Q: What does PBEsol give for In3Y3Se5S (Cm, no. 8)?
A: The E_f is -1.30 eV atom⁻¹.

Task: estimate the r2SCAN result for lead replacing iridium in Ir2S3 (Pbcn, no. 60) (1 in 16).
Answer: ΔE_sub 2.41 eV

Task: estimate the r2SCAN+SOC result for silicon replacing carbon (site 1 of 3) in MoTi4C5 (R-3m, no. 166) (1 in 20).
Answer: ΔE_sub 3.78 eV

Task: estimate the LDA result for wurtzite CdSe.
Answer: calculated largest Eg near the Fermi energy 0.326 eV and calculated gap between the highest occupied and lowest unoccupied levels 0.326 eV
As measured, CdSe (P63mc) has a band gap of 1.75 eV (hexagonal, 293 K).

Q: What does r2SCAN+rVV10 give for a sheet of FeNiSe4 (C2/m) (1 layer)?
A: The E_f is -0.19 eV atom⁻¹.

Q: What does LDA give for AlCu2Ag (110) (P4mm, no. 99) (4.3 Å film)?
A: The near-Fermi-level density of states (DOS, window half-width ≈ 0.2 eV) is 0.521 states/eV per atom.

Task: estimate the r2SCAN result for the (001) surface of V2MoAu (P4/nmm) (12.3 Å film).
Answer: WF 4.87 eV

Task: estimate the r2SCAN+SOC result for scandium replacing hafnium (site 3 of 3) in InHf5 (P4/mmm, no. 123) (1 in 20).
Answer: near-Fermi-level density of states (DOS, window half-width ≈ 0.4 eV) 0.976 states/eV per atom

Q: What does LDA give for a 2D sheet of Ge2Sb2Se5 (P-3m1, no. 164) (1 layer)?
A: The ionization potential is 5.33 eV.

Task: estimate the r2SCAN result for Ru2GdB2 (001) (Fddd, no. 70) (9.7 Å film).
Answer: near-Fermi-level density of states (DOS, window half-width ≈ 0.2 eV) 0.229 states/eV per atom, spin polarization near EF 5.64 % and maximum atom-resolved spin moment 6.813 μ_B

Task: estimate the MACE-MPA-0 (machine-learned potential) result for germanium replacing aluminum (site 2 of 7) in Al4W (Cm, no. 8) (1 in 24).
Answer: ΔE_sub 0.66 eV

Task: estimate the LDA result for U2Fe2Sn (P4/mbm).
Answer: near-Fermi-level density of states (DOS, window half-width ≈ 0.2 eV) 0.905 states/eV per atom

Task: estimate the LDA result for tungsten replacing rhenium in ReO2F3 (P2_1/c, no. 14) (1 in 8).
Answer: net spin magnetic moment per cell 1 μ_B and maximum atom-resolved spin moment 0.654 μ_B

Task: estimate the SevenNet-l3i5 (machine-learned potential) result for CuPtSc (I4mm, no. 107).
Answer: average volume per atom 16.0 Å^3/atom

Task: estimate the BEEF-vdW result for TiHfAsP (11-20) (P-3m1, no. 164) (9.0 Å film).
Answer: WF 4.28 eV

Task: estimate the WC result for Bi3Sr4Ba2O2 (I4/mmm, no. 139).
Answer: near-Fermi-level density of states (DOS, window half-width ≈ 0.4 eV) 0.573 states/eV per atom

Task: estimate the PBEsol+D3(BJ) result for a sheet of CuO2 (R-3m) (2 layers).
Answer: near-Fermi-level density of states (DOS, window half-width ≈ 0.2 eV) 1.188 states/eV per atom

Task: estimate the optB88-vdW result for Pd2Pt5Y (Pbam, no. 55).
Answer: near-Fermi-level density of states (DOS, window half-width ≈ 0.4 eV) 1.059 states/eV per atom

Task: estimate the HSE06 result for Ni9PtCo2Fe4 (Pmmm, no. 47).
Answer: near-Fermi-level density of states (DOS, window half-width ≈ 0.4 eV) 0.222 states/eV per atom, spin polarization near EF -17.78 % and maximum atom-resolved spin moment 3.514 μ_B

Task: estimate the r2SCAN+SOC result for Zn2WMoN4 (P-6m2) (remark: doubtful: it includes the strain energy of another functional's geometry).
Answer: E_f -0.40 eV atom⁻¹

Task: estimate the r2SCAN+rVV10 result for SnPdMgLi (110) (F-43m, no. 216) (4.5 Å film).
Answer: WF 3.87 eV

Q: What does r2SCAN give for Ni2HoGe2 (I4/mmm, no. 139) (remark: not the ground state; doubtful: the cell isn't fully relaxed)?
A: The net magnetic moment μ is 0.76 μB per atom.

Task: estimate the r2SCAN result for a neutral Zr vacancy (site 1 of 2) in Zr6C5O (C2/m) (36-atom cell).
Answer: near-Fermi-level density of states (DOS, window half-width ≈ 0.4 eV) 0.182 states/eV per atom

Q: What does r2SCAN give for Bi2In4Li2SeS3 (C2, no. 5)?
A: The bulk modulus B0 is 36 GPa.

Q: What does optB88-vdW give for a neutral ruthenium vacancy in Ru2ZrSi2 (I4/mmm, no. 139) (25-atom cell, from the pure elements) (remark: doubtful: it includes the strain energy of another functional's geometry)?
A: The formation energy is 1.69 eV.

Q: What does evGW0@r2SCAN give for tantalum replacing cadmium in wurtz-stannite CdCu2SiS4 (1 in 4)?
A: The calculated largest Eg near the Fermi energy is 0.763 eV and the calculated gap between the highest occupied and lowest unoccupied levels is 0.562 eV.
Experimentally, undoped CdCu2SiS4 (wurtz-stannite, Pmn21) has a band gap of 2.45 eV (300 K, indirect).

Task: estimate the HSE06 result for PtSnO4 (I4_1md, no. 109).
Answer: calculated largest Eg near the Fermi energy 2.610 eV and calculated gap between the highest occupied and lowest unoccupied levels 2.610 eV

Q: What does LDA give for a neutral S vacancy (site 1 of 4) in Ti3S4Se2 (P3m1) (36-atom cell, from the pure elements) (remark: doubtful: it includes the strain energy of another functional's geometry)?
A: The formation energy is 2.75 eV.

Q: What does r2SCAN give for a neutral manganese vacancy in GaFeMn2 (Fm-3m, no. 225) (32-atom cell, from the pure elements) (remark: doubtful)?
A: The formation energy is 1.12 eV.

Task: estimate the r2SCAN+D3(BJ)-ATM result for BaAu3Tl3 (Pmmn).
Answer: E_f -0.37 eV atom⁻¹

Task: estimate the r2SCAN result for neutral aluminum on the ruthenium site in Al2PtRu (P4/mmm, no. 123) (32-atom cell, from the pure elements).
Answer: formation energy 2.32 eV

Task: estimate the BEEF-vdW result for Ni5As2 (010) (Ibam, no. 72) (11.2 Å film).
Answer: WF 4.85 eV